DFT results

Within PBEsol+SOC, a (10-10)-oriented surface of UCoAl (P-62m, no. 189) (film 5.6 angstroms in thickness) is found to have a magnetization M of 0.5 Bohr magnetons per atom.
Within r2SCAN meta-GGA, Ge_Rh^× in SrPdRhGe2 (P4/nmm, no. 129) (supercell size: 30 atoms) is found to have a density of states N(E) averaged over approximately E_F ± 0.4 eV of 0.429 states/eV per atom.
Within r2SCAN meta-GGA, Sr_Na in NaH3PNO3 (P6_3, no. 173) (1 in every 6 substituted) (remark: doubtful) is found to have a substitution energy E_sub of 1.1 eV.
HfSnGeSiO8 (Imm2, no. 44) was studied in DFT-LDA, where its directionally averaged hole effective mass (harmonic mean) equals 1.589 m_0.
Within r2SCAN meta-GGA, a neutral Si vacancy (14-fold site) in Ti2NbSi6 (C222) (36-atom cell) is found to have a density of states N(E) averaged over approximately E_F ± 0.4 eV of 0.391 states/eV per atom.
Within HSE06 hybrid DFT, Hg_Zn in MgPd9Zn2 (P4/mmm, no. 123) (1 in every 8 substituted) (remark: doubtful: it includes the strain energy of another functional's geometry) is found to have a substitution energy E_sub of 0.7 eV.
Within GGA-PBEsol, a (100)-oriented surface of D0a NbPt3 (film 4.6 angstroms in thickness) is found to have a density of states N(E) averaged over approximately E_F ± 0.2 eV of 0.926 states/eV per atom.
A (100)-oriented surface of NbPt6Ni2 (C2/m, no. 12) (film 5.5 angstroms in thickness) was studied in GGA-PBEsol, where its density of states N(E) averaged over approximately E_F ± 0.2 eV equals 1.003 states/eV per atom.